Calculated properties

| Formula | Space group | Case | Functional | Remark | Result |
|---|---|---|---|---|---|
| Ag2S | Cmcm | - | r²SCAN | - | lattice parameter a 4.754 Å; b 6.975 Å; c-axis length 7.390 Å |
| Ni3Sn2Sb | Cmcm | - | PET-OMat-S (machine-learned potential) | - | volume per atom 17 Å³/atom |
| CaScAuTe3 | P2_1/m | lead dopant on a scandium site (Pb_Sc), substitution level 1/4 | PBEsol | - | lattice parameter a 8.125 Å; b 4.159 Å; c-axis length 9.948 Å; mean dopant-site bond length (CN = 8) 3.254 Å; per-atom volume change ΔV/V0 4.233 % |
| Sc2Ir6B | Fm-3m | - | PBEsol | - | min. optical phonon freq. at Γ (imag. as negative) 111.3 1/cm |
| In3Al2GaAs3Sb3 | P31m | - | r²SCAN | doubtful: the gap is so narrow that the bands may be inverted | effective mass of electrons 0.04 m0 |
| MgAg2SnSe4 | C2 | - | r²SCAN-L | - | median optical transition energy 4.311 eV |
| Mg5S4Se | I4/mmm | - | r²SCAN | - | hole effective mass (harmonic mean over directions) 0.509 m0 |
| CrAlF6 | R-3 | neutral aluminum vacancy (V_Al), 32-atom supercell | DD-PBE0 | doubtful | calculated width of the largest electronic gap close to EF 5.783 eV; calculated E_LUMO − E_HOMO 5.783 eV; net μ_spin per cell 3 Bohr magnetons; largest local magnetic moment (spin contribution) 2.871 Bohr magnetons |
| AgCuZnGeTe4 | I-4 | Cd substituting for Zn, 1 in 5 | vdW-DF2 | - | near-Fermi-level density of states (DOS, window half-width ≈ 0.4 eV) 0.203 states/eV per atom |
| Co5Se8 | I-4m2 | neutral selenium vacancy (V_Se) (3-fold site), 26-atom supercell | r²SCAN | - | mean outward relaxation of the nearest neighbours around the defect 0.175 Å; maximum host-atom displacement 0.202 Å |
| LaYScGa2 | F222 | - | r²SCAN | - | calculated electronic band gap 0.0 eV |
| Sc7CBr12 | R3 | iodine dopant on a bromine site (I_Br) (site 3 of 4), substitution level 1/24 | r²SCAN | - | lattice parameter a 13.83 Å; c-axis length 9.263 Å; mean dopant-site bond length (CN = 3) 2.974 Å; per-atom volume change ΔV/V0 1.429 % |
| Ba4TaRu3O12 | R-3m | neutral oxygen vacancy (V_O) (next to 2 Ru), 40-atom supercell, referenced to the pure elements | PBEsol | - | formation energy E_f 3.6 eV |
| Mg6Rh2Pd | P-3m1 | - | MN15-L | - | near-Fermi-level density of states (DOS, window half-width ≈ 0.4 eV) 0.342 states/eV per atom |
| HfTi4C5 | R-3m | tungsten dopant on a hafnium site (W_Hf), substitution level 1/4 | PBEsol | - | near-Fermi-level density of states (DOS, window half-width ≈ 0.4 eV) 0.189 states/eV per atom |
| TiTa6Nb2 (11-20) surface | P-3m1 | 9.2 Å thin film | r²SCAN+D3(BJ) | doubtful | near-Fermi-level density of states (DOS, window half-width ≈ 0.2 eV) 1.342 states/eV per atom |
| La5GaSe4 | I4/m | (100) surface, 19.2 Å film | HISS | doubtful: it includes the strain energy of another functional's geometry | γ_surf 0.9 J/m² |
| ScNi6P4 | P-6m2 | neutral carbon at an interstitial site (C_i), 33-atom supercell, referenced to the pure elements | MACE-MPA-0 (machine-learned potential) | - | formation energy E_f 2.7 eV |
| Co11Pb3Si2 | P4/mmm | - | PBEsol | - | G_VRH 41.17 GPa; Hill Young's modulus EH 114.6 GPa; largest normal-mode wavenumber at the simulation cell's Brillouin-zone center 409.7 1/cm; ν_VRH 0.392 |
| Zn2SnSiN4 (010) surface | Pmn2_1 | 11.2 Å thin film | PBEsol | - | IP 5.4 eV |
| Pd3Ge4 (11-20) surface | R-3m | 9.8 Å thin film | HSE06 | - | vacuum work function 4.7 eV |
| LaFAt2 | R3m | - | rVV10 | - | calculated electronic band gap 1.9 eV |
| AgGa3As2Se2 | P-4m2 | Pb substituting for Ga (next to 2 As and 2 Se), 1 in 12 | LDA | doubtful: it includes the strain energy of another functional's geometry | substitutional energy 1.4 eV |
| RuTlF6 | R-3 | Pd substituting for Ru, 1 in 4 | HSE06 | - | calculated width of the largest electronic gap close to EF 1.682 eV; calculated E_LUMO − E_HOMO 0.000 eV; net μ_spin per cell 8 Bohr magnetons; largest local magnetic moment (spin contribution) 1.885 Bohr magnetons |
| Sc3CuZn3Si2 | P-62m | - | PET-OMat-S (machine-learned potential) | - | single-crystal elastic constant C44 87.65 GPa; ν_VRH 0.220; longitudinal wave speed cL in a polycrystal 5.977 km s⁻¹; isotropic aggregate VS 3.582 km s⁻¹; θD from elastic constants 463.4 K |
| VTaO4 | I-4m2 | - | HSE06 | - | near-Fermi-level density of states (DOS, window half-width ≈ 0.4 eV) 0.001 states/eV per atom; largest local magnetic moment (spin contribution) 1.669 Bohr magnetons |
| Hf4S3Se3Te2 | Cm | - | rVV10 | doubtful | near-Fermi-level density of states (DOS, window half-width ≈ 0.4 eV) 0.200 states/eV per atom |
| MnFe2Ni | P3m1 | (11-20) surface, 7.3 Å film | r²SCAN | - | vacuum work function 3.9 eV |
| CaFeCoC2 (100) surface | I-4m2 | 10.2 Å thin film | optPBE-vdW | - | near-Fermi-level density of states (DOS, window half-width ≈ 0.2 eV) 0.502 states/eV per atom |
| Ga4AlAsSb4 | Imm2 | neutral aluminum antisite on the antimony site (Al_Sb) (site 1 of 4), 30-atom supercell | r²SCAN+rVV10 | doubtful: the moment doesn't fit the electron count, so bands are partly filled on this k-mesh | net μ_spin per cell 0.638 Bohr magnetons; largest local magnetic moment (spin contribution) 0.088 Bohr magnetons |
| BiInTe3 | P2_1/m | ultrathin sheet, 1-layer slab | LDA | - | IP 5.3 eV |
| Na2CoSnO4 | P2/m | lead dopant on a tin site (Pb_Sn), substitution level 1/4 | PBEsol | - | calculated E_LUMO − E_HOMO 0.000 eV |